DFT results

ZrTi3Pt4Pd8 (I4/mmm) by HSE06 → mixing energy relative to ZrPtPd$_2$ and TiPtPd$_2$ in the P4/mmm structure 4.066 meV per atom
intermetallic ZrTiPt$_2$Pd$_4$ (P4/mmm, #123) by PBEsol → mixing energy relative to ZrPtPd$_2$ and TiPtPd$_2$ in the P4/mmm structure 5.482 meV per atom